Calculated properties

| Formula | Symmetry | System | Theory | Remark | Result |
|---|---|---|---|---|---|
| GaAl4P5 | I-4 | - | PBEsol+SOC | - | hole mass (harmonic mean over directions) 0.347 m_e |
| PbPtYLi | F-43m | - | vdW-DF-cx | - | volume 19.5 Å³ per atom |
| Mo2LaSi2C | P4/mmm | +0.8% [110] uniaxial strain | HSE06 | - | density of states within about 0.2 eV of the Fermi level 0.331 states/eV per atom; energy relative to the unstrained cell 0.860 meV/atom; uniaxial stress, positive in tension 2.071 GPa |
| HfRbCsCl6 | F-43m | - | AM05 | - | theoretical band gap 4.11 eV |
| Cd4SSeTe2 | R3m | -0.5% biaxial strain in the (0001) plane | PET-MAD-S 1.6 (machine-learned potential) | - | energy relative to the unstrained cell 0.375 meV/atom; mean in-plane stress, positive in tension -0.387 GPa |
| CuYBaSe3 | Cmcm | - | PBEsol | - | lowest optical phonon at the zone centre (negative if imaginary) 47.45 cm⁻¹; mean lattice thermal conductivity at 300 K 2.091 W/(m K); mean lattice thermal conductivity at 300 K with a single isotope of each element 2.110 W/(m K) |
| Cd3MgS4 | P3m1 | +1.5% [0001] uniaxial strain | r2SCAN | - | energy relative to the unstrained cell 1.147 meV/atom; uniaxial stress, positive in tension 1.006 GPa |
| GaInLi2Te4 | I-42m | - | PBEsol | - | bulk modulus 29 GPa |
| SrBa2As2O8 | R-3m | - | WC | doubtful: it includes the strain energy of another functional's geometry | formation energy -2.29 eV per atom |
| CrB-type nickel monoboride | - | - | r2SCAN | - | density of states within about 0.2 eV of the Fermi level 0.267 states/eV per atom; mean Fermi velocity 5.077 10⁵ m/s; Drude plasma energy (mean over directions) 5.080 eV; resistivity times mean free path, ρλ (mean over directions) 10.95 10⁻¹⁶ Ω m² |
| AgInSn | Ima2 | - | PBEsol | - | density of states within about 0.4 eV of the Fermi level 0.392 states/eV per atom; energy of mixing from AgIn2 and AgSn2 in the I4/mcm structure -3.641 meV/atom |
| BiLiSr | P63/mmc | - | optB88-vdW | - | mean electron effective mass 0.31 electron masses |
| GaIrMg | I4mm | (001) in-plane biaxial strain of -1% | PBEsol | without LO-TO splitting | highest zone-center phonon frequency 320 cm⁻¹ |
| SnAg2BaS2Te2 | C2 | - | r2SCAN+SOC | - | hole mass (harmonic mean over directions) 0.522 m_e |
| Ni4PdSc | F-43m | +3% [110] uniaxial strain, lateral dimensions fixed | SevenNet-0 (machine-learned potential) | without LO-TO splitting | highest zone-center phonon frequency 318 cm⁻¹ |
| In8TaHf3 | I4/mmm | - | MACE-MPA-0 (machine-learned potential) | - | formation energy -0.02 eV per atom |